Computed values

## C in Fd-3m, interstitial Mn, charge +1
DFT (PBEsol) results
remark: from a small supercell, whose images affect the defect strongly
distance from Mn to C (the nearest C): 1.74 Å
distance from Mn to C (the 2nd to 4th nearest C): 1.76 Å
distance from Mn to C (the 5th to 7th nearest C): 1.90 Å
distance from Mn to C (the 8th to 10th nearest C): 1.96 Å

## 3C-SiC in F-43m, Mn substituting for C, defect charge +2, spin moment 3 μ_B, off-center Mn in a vacancy-interstitial-like configuration
HSE06 hybrid DFT results
remark: from a small supercell, whose images affect the defect strongly
distance from Mn to C (the 3 nearest C among the neighbors of Mn and of its starting site): 2.08 Å
stretching force constant between Mn and C (the 3 nearest C among the neighbors of Mn and of its starting site): 6.5 eV/Å²
distance from Mn to Si (the 3 nearest Si among the neighbors of Mn and of its starting site): 2.20 Å
stretching force constant between Mn and Si (the 3 nearest Si among the neighbors of Mn and of its starting site): 12.7 eV/Å²
distance from Mn to Si (the 4th nearest Si among the neighbors of Mn and of its starting site): 3.35 Å
stretching force constant between Mn and Si (the 4th nearest Si among the neighbors of Mn and of its starting site): -1.1 eV/Å²